Computed values

We ran hybrid DFT (HSE06) on B<sub>6</sub>Se (space group R-3m) and found that its calculated minimum direct energy gap is 2.16 eV.